DFT results

## LiMgVO4 (Cmcm)
r²SCAN results
rms vibrational amplitude of lithium along a single axis at T = 0 K: 0.089 Å
rms vibrational amplitude of magnesium along a single axis at T = 0 K: 0.052 Å
rms vibrational amplitude of vanadium along a single axis at T = 0 K: 0.037 Å
rms vibrational amplitude of oxygen along a single axis at T = 0 K: 0.057 Å

## YZnSn (P6_3/mmc)
r²SCAN results
phonon contribution to the Helmholtz free energy (T = 50 K): 24 meV per atom
phonon contribution to the Helmholtz free energy (T = 100 K): 19 meV per atom
phonon contribution to the Helmholtz free energy (T = 200 K): -4 meV per atom
phonon contribution to the Helmholtz free energy (T = 298 K): -38 meV per atom
phonon contribution to the Helmholtz free energy (T = 600 K): -188 meV per atom
phonon contribution to the Helmholtz free energy (T = 1000 K): -446 meV per atom

## CsErZnSe3 (Cmcm), T = 300 K
r2SCAN+rVV10 results
median group velocity of heat-carrying phonons along the direction of highest thermal conductivity: 1.3 km/s
median relaxation time τ of the heat carriers in the direction of maximum thermal conductivity: 10 ps

## MnIn2TeO8 (Cmmm)
r2SCAN+U results
remark: without LO-TO splitting
top zone-centre optical mode: 770 cm⁻¹

## Ca4MgSi2N6 (Fddd)
r²SCAN results
heat of formation: -1.33 eV atom⁻¹

## perovskite SrBiO3
r2SCAN + SOC results
remark: The undoped crystal's own electrons and holes change the coefficient by 10 μV/K or more up to 10¹⁸ per cm³ at 600 K and up to 10¹⁹ at 900 K, and the second set's often at heavier doping and lower temperature too. Those values, of which some even have their sign reversed, hang on the gap, and on giving electrons and holes the same relaxation time. r2SCAN usually makes a gap too narrow. HSE06 gives these bands a gap of 1.06 eV
number density of carriers of each sign without doping at 600 K: 2.5e+17 cm⁻³
number density of carriers of each sign without doping at 900 K: 3.6e+18 cm⁻³

## Y3InS6 (Pnnm)
r²SCAN results
centroid of the Y-projected phonon DOS: 141 cm⁻¹
centroid of the In-projected phonon DOS: 122 cm⁻¹
centroid of the S-projected phonon DOS: 235 cm⁻¹

## alpha-CsPbCl3, holes in the valence band
r2SCAN + SOC results
maximum PF/τ at 900 K with a Seebeck coefficient of at least 100 μV/K in magnitude: 8.4 ×10¹⁰ W/(m K² s)

## Sr6Sc2Al4O15 (C2)
r²SCAN results
constant-volume specific heat (Cv, 298 K): 0.537 J/(g K)

## Mn2PdO6 (C2/m)
r2SCAN+U+rVV10 results
rms vibrational amplitude of manganese along a single axis at T = 298 K: 0.069 Å
rms vibrational amplitude of palladium along a single axis at T = 298 K: 0.064 Å
rms vibrational amplitude of oxygen along a single axis at T = 298 K: 0.077 Å

## Rb2CeSc2S6 (C2/m), T = 600 K
r2SCAN+rVV10 results
κ_L: 1.1 W/m·K
lattice thermal conductivity without isotope scattering: 1.1 W/m·K
lattice thermal conductivity of a polycrystal with 100 nm grains: 0.96 W/m·K
phonon thermal diffusivity: 0.74 mm²/s
ρc_v: 1.49 MJ/(m³ K)
anharmonic linewidth/frequency (heat-capacity-weighted, %): 4.1

## CaCuF4 (I4/mcm), T = 300 K
r²SCAN results
κ_L: 5.1 W/m·K
lattice thermal conductivity without isotope scattering: 5.1 W/m·K
lattice thermal conductivity of a polycrystal with 100 nm grains: 3.7 W/m·K
phonon thermal diffusivity: 1.8 mm²/s
ρc_v: 2.85 MJ/(m³ K)
anharmonic linewidth/frequency (heat-capacity-weighted, %): 2.8